| Crystal | System | Functional | Remark | Highest zone-center phonon frequency [cm-1] |
|---|---|---|---|---|
| C11b molybdenum digermanide | [001] axis strained uniaxially by -0.8% | r2SCAN | without LO-TO splitting | 271 |